Simulation summary

Calculations on adsorbed SF4 on bare Ir(111) (adsorbed as the whole molecule, 0.98 per square nanometre) with r²SCAN+rVV10 (remark: at best metastable, as a reacted form is lower in r2SCAN+rVV10) yield a shortest S-Ir bond length between adsorbate and surface of 2.18 Å and a largest-magnitude change in S-F bond length on adsorption (signed) of 0.010 Å.